DFT results

[HSE06] wurtzite-kesterite Ag2S4SiZn: calculated smallest direct gap = 3.04 eV, density = 4.29 g/cm3, energy above the lowest-energy combination of other phases = -20 meV atom⁻¹ [expt.: band gap = 3.28 eV (monoclinic, direct), density = 4.366 g/cm³ (monoclinic, calculated from X-ray cell)]
[HSE06] In5P3S3 [Cm]: calculated smallest direct gap = 1.81 eV
[HSE06] orthorhombic AsBePSi [I2_12_12_1, No. 24]: calculated smallest direct gap = 1.70 eV, calculated band gap with SOC = 1.42 eV, density = 3.36 g/cm3, energy above the lowest-energy combination of other phases = 9 meV atom⁻¹
[HSE06+D3] defect chalcopyrite ZnGa2Te4 [I-4]: calculated smallest direct gap = 2.02 eV, calculated band gap with SOC = 1.34 eV, density = 5.88 g/cm3, energy above the lowest-energy combination of other phases = -19 meV atom⁻¹ [expt.: band gap = 1.35 eV (defect chalcopyrite, 298 K, structure assignment uncertain), band gap = 1.35 eV (defect chalcopyrite, 298 K, structure uncertain), density = 5.67 g/cm³ (defect chalcopyrite, structure assignment uncertain)]